scalar-relativistic LDA predicts that an isolated pair of neutral Cr atoms (lowest electronic state found, relative to the separate atoms) (remark: not checked against measurements) has an interaction potential at an internuclear distance of 1.1 Å of 21.04 eV, an interaction potential at an internuclear distance of 1.2 Å of 8.305 eV, an interaction potential at an internuclear distance of 1.3 Å of 1.429 eV, an interaction potential at an internuclear distance of 1.4 Å of -1.880 eV, an interaction potential at an internuclear distance of 1.5 Å of -3.132 eV and an interaction potential at an internuclear distance of 1.6 Å of -3.291 eV.
scalar-relativistic ωB97M-V gives the He + Xe system (two neutral atoms in free space) (zero of energy at infinitely separated atoms, lowest electronic state obtained) (remark: the same calculation in r2SCAN missed its lab check on noble gases' repulsion below 80 eV) an interaction potential at an internuclear distance of 0.35 Å of 659.8 eV, an interaction potential at an internuclear distance of 0.4 Å of 479.7 eV, an interaction potential at an internuclear distance of 0.45 Å of 360.9 eV, an interaction potential at an internuclear distance of 0.5 Å of 278.3 eV, an interaction potential at an internuclear distance of 0.6 Å of 171.1 eV and an interaction potential at an internuclear distance of 0.7 Å of 107.9 eV.
scalar-relativistic ωB97M-V gives the Sb + Re system (two neutral atoms in free space) (zero of energy at infinitely separated atoms, lowest electronic state obtained) (remark: not checked against measurements; lacks spin-orbit coupling, which matters here) an interaction potential at an internuclear distance of 1.8 Å of 8.082 eV, an interaction potential at an internuclear distance of 2 Å of 1.559 eV, an interaction potential at an internuclear distance of 2.2 Å of -0.801 eV and an interaction potential at an internuclear distance of 2.4 Å of -1.406 eV.
scalar-relativistic ωB97M-V gives the Li + Ga system (two neutral atoms in free space) (zero of energy at infinitely separated atoms, lowest electronic state obtained) (remark: not checked against measurements) an interaction potential at an internuclear distance of 1.3 Å of 6.743 eV, an interaction potential at an internuclear distance of 1.4 Å of 4.702 eV, an interaction potential at an internuclear distance of 1.5 Å of 3.222 eV, an interaction potential at an internuclear distance of 1.6 Å of 2.148 eV, an interaction potential at an internuclear distance of 1.8 Å of 0.833 eV and an interaction potential at an internuclear distance of 2 Å of 0.065 eV.
scalar-relativistic PBE0 predicts that the P + Ar system (two neutral atoms in free space) (zero of energy at infinitely separated atoms, lowest electronic state obtained) (remark: not checked against measurements) has an interaction potential at an internuclear distance of 1.6 Å of 7.097 eV, an interaction potential at an internuclear distance of 1.8 Å of 3.794 eV, an interaction potential at an internuclear distance of 2 Å of 2.441 eV, an interaction potential at an internuclear distance of 2.2 Å of 1.913 eV, an interaction potential at an internuclear distance of 2.4 Å of 1.123 eV and an interaction potential at an internuclear distance of 2.6 Å of 0.614 eV.
scalar-relativistic r²SCAN gives the W + Pb system (two neutral atoms in free space) (zero of energy at infinitely separated atoms, lowest electronic state obtained) (remark: not checked against measurements) an interaction potential at an internuclear distance of 1 Å of 349.5 eV and an interaction potential at an internuclear distance of 1.1 Å of 224.5 eV.
scalar-relativistic MP2 gives the Li + Tl system (two neutral atoms in free space) (zero of energy at infinitely separated atoms, lowest electronic state obtained) (remark: not checked against measurements) an interaction potential at an internuclear distance of 0.3 Å of 1610.6 eV, an interaction potential at an internuclear distance of 0.35 Å of 1109.2 eV, an interaction potential at an internuclear distance of 0.4 Å of 783.1 eV, an interaction potential at an internuclear distance of 0.45 Å of 566.5 eV, an interaction potential at an internuclear distance of 0.5 Å of 419.8 eV and an interaction potential at an internuclear distance of 0.6 Å of 245.9 eV.
scalar-relativistic Hartree-Fock predicts that an isolated pair of neutral Sb atoms (lowest electronic state found, relative to the separate atoms) (remark: not checked against measurements) has an interaction potential at an internuclear distance of 2.4 Å of -0.148 eV.